Computed values

crystal & symmetry & system & theory & remark & result & measured \\
\hline
C15 Rh$_{2}$Ca & - & at p = 10 GPa & PBE & without LO-TO splitting & top optical phonon 297 cm-1 & - \\
yttrium tantalate & P$\bar{4}$m2 & - & HSE06 & - & calculated band gap 3.94 eV & YTaO4 (phase not stated): optical gap = 5.1 eV (undoped, absorption and luminescence spectra) \\
CdPbS$_{2}$ & P3m1 & at p = 3 GPa & PBE & - & volume 28.7 Å³/atom & - \\
ordered Ga$_{0.5}$Al$_{0.5}$Sb & R3m & - & GW (G₀W₀@PBE) & - & calculated smallest direct gap 0.639 eV & - \\
InPdLa & P$\bar{6}$2m & - & PBE & - & density of states within about 0.2 eV of the Fermi level 0.810 states/eV per atom & - \\
Ni$_{2}$NbZr & Pm & -3.6% uniaxial deformation along [010], cell otherwise fixed & r2SCAN & - & mean distance to the nearest neighbour 2.515 Å; shortest distance from Nb to its first shell of neighbours 2.550 Å; longest distance from Nb to its first shell of neighbours 2.764 Å & - \\
AlGa$_{3}$InP$_{5}$ & R3m & - & r2SCAN & - & hole mass (harmonic mean over directions) 0.309 m_e & - \\
NiPd3Ge4 & Pm & +2.4% biaxial strain in the (001) plane & PBEsol & - & density of states within about 0.2 eV of the Fermi level 0.274 states/eV per atom; energy relative to the unstrained cell 9.653 meV/atom; mean in-plane stress, positive in tension 4.116 GPa & - \\
reidite (zirconium silicate) & - & biaxially strained by -1% in the (100) plane & r2SCAN & - & hole mass (harmonic mean over directions) 1.413 m_e & - \\
Ga$_{4}$P$_{2}$AsSb & I$\bar{4}$ & biaxially strained by +0.8% in the (110) plane & PBEsol & - & strain normal to the (110) plane -0.433 % & - \\
LaFeO3 & Pnma & +2.25% biaxial strain in the (010) plane, other dimensions held & PBEsol & - & density of states within about 0.4 eV of the Fermi level 0.550 states/eV per atom; spin polarisation near the Fermi level -56.57 %; largest spin moment on one atom 2.805 μB; mean in-plane stress, positive in tension 6.835 GPa & unstrained LaFeO3 (Pnma): ordered moment = 4.6 μB (for Fe) \\
Mg$_{4}$Cd$_{4}$Te$_{7}$Se & P3m1 & - & PET-OMat-S (machine-learned potential) & - & volume 34.5 Å³/atom & - \\
4H-germanium & P6$_{3}$/mmc & under +3.38% shear between [1$\bar{1}$00] and [0001] & GFN1-xTB (tight binding) & - & energy relative to the unstrained cell 2.394 meV/atom; shear stress 0.938 GPa & - \\
ZnSiN2 & P3m1 & -0.75% biaxial strain in the (0001) plane & GW (G₀W₀@PBE) & - & calculated band gap 2.04 eV & - \\
GdPd & Cmcm & - & PBEsol & - & density of states within about 0.2 eV of the Fermi level 0.761 states/eV per atom; mean Fermi velocity 4.300 10⁵ m/s; spin polarisation near the Fermi level -11.82 %; largest spin moment on one atom 6.839 μB & - \\
SrLuCuS3 & Cmcm & - & PBE & - & calculated smallest direct gap 1.508 eV & - \\
ordered Ge$_{0.125}$Si$_{0.875}$ & Pmm2 & - & LDA & - & lowest optical phonon at the zone centre (negative if imaginary) 109.5 cm⁻¹ & - \\
SiO2 & P6222 & +2.4% biaxial strain in the (0001) plane, other dimensions held & PBEsol & doubtful & hole mass (harmonic mean over directions) 2.992 m_e; energy relative to the unstrained cell 13.73 meV/atom & - \\
AlNbN$_{2}$ & P$\bar{6}$ & - & LDA & - & density of states within about 0.4 eV of the Fermi level 0.225 states/eV per atom & - \\
hexagonal cadmium selenide & - & biaxially strained by +1.6% in the (0001) plane & PBEsol & - & lowest optical phonon at the zone centre (negative if imaginary) 33.85 cm⁻¹ & - \\
VTaTi$_{2}$Si$_{4}$ & Pmm2 & - & PBE & - & volume 14.6 Å³/atom & - \\
NiAs-type molybdenum mononitride & - & uniaxial strain ε = +1% along [1$\bar{1}$00] & PBEsol & - & density of states within about 0.2 eV of the Fermi level 0.459 states/eV per atom; mean Fermi velocity 7.033 10⁵ m/s & - \\
GeZrO$_{3}$ & Amm2 & keeping the GeSnO$_{3}$ lattice & PBEsol & - & calculated band gap 2.35 eV & - \\
B2 AlSc & Pm$\bar{3}$m & biaxially strained by -1% in the (001) plane & MACE-MPA-0 (machine-learned potential) & - & volume 19.4 Å³/atom & - \\
Nb$_{2}$LiNaO$_{6}$ & R32 & - & PBE & - & density 4.489 g/cm³; mean distance to the nearest neighbour 2.035 Å; lattice constant a 5.392 Å; lattice constant c 13.74 Å; mean distance from the Na site to its 12 nearest neighbours 2.762 Å & - \\
Al$_{4}$NPSb$_{2}$ & R3m & at p = 2 GPa & revTPSS & - & density of states within about 0.2 eV of the Fermi level 0.152 states/eV per atom & - \\
ordered InSe$_{0.5}$S$_{0.5}$ & P$\bar{6}$m2 & - & PBE+D3(BJ) & - & elastic constant C13 13.58 GPa; elastic constant C33 39.83 GPa; elastic constant C44 9.47 GPa; Poisson's ratio (Hill average) 0.277 & - \\
Sn$_{5}$SiGe$_{6}$ & P3m1 & biaxially strained by +3% in the (11$\bar{2}$0) plane & PBEsol & - & lattice constant a 4.301 Å; lattice constant c 21.81 Å; density 5.153 g/cm³; mean distance to the nearest neighbour 2.591 Å; shortest distance from Si to its first shell of neighbours 2.544 Å; longest distance from Si to its first shell of neighbours 2.645 Å & - \\
Cd$_{2}$BaPAs & P4mm & - & PBEsol & doubtful: the gap is so narrow that the bands may be inverted & mean electron mass 0.19 m_e & - \\
CdZnGeSiO$_{6}$ & R3 & uniaxial strain ε = +2% along [0001] & r2SCAN & doubtful & hole mass (harmonic mean over directions) 2.359 m_e & - \\
Ni$_{3}$Pd$_{3}$FeMn & P$\bar{4}$m2 & uniaxial strain ε = +0.5% along [110] & PBE & - & mean transverse strain -0.145 % & - \\
CdHfSi2O7 & C2 & - & PBEsol & - & mean electron mass 0.48 m_e & - \\